Ir by r2SCAN meta-GGA => ρ$_{calc}$ 22.48 g/cm3, decomposition energy (negative if stable) -2 meV/atom, E$_{coh}$ 7.10 eV/atom, DOS at E$_{F}$ 0.87 per eV per atom [observed: density 22.65 g/cm³ (fcc, 0 K), cohesive energy 6.93 eV per atom]